{"compound": "AgZn₂GaO₄", "space_group": "I-42m, tetragonal", "system": "P = 16 GPa", "method": "PBEsol", "density of states within about 0.2 eV of the Fermi energy [states/eV per atom]": 0.157}
{"compound": "TaNi₂Al₅", "space_group": "I4/mmm, tetragonal", "method": "LDA (VWN)", "density of states within about 0.2 eV of the Fermi energy [states/eV per atom]": 0.289}
{"compound": "Ba4PtPd", "space_group": "C2/m", "method": "r2SCAN", "density of states within about 0.2 eV of the Fermi energy [states/eV per atom]": 0.485}
{"compound": "HfRu2Cu", "space_group": "P4/mmm", "system": "at 8 GPa", "method": "PBEsol", "density of states within about 0.2 eV of the Fermi energy [states/eV per atom]": 1.080, "average Fermi velocity [10⁵ m/s]": 3.481}